RhMnSe4 (space group P-1) by HSE06 → largest spin moment on one atom 3.638 μB
Ca2MnI6 (space group P-31m) by HSEsol → largest spin moment on one atom 4.713 μB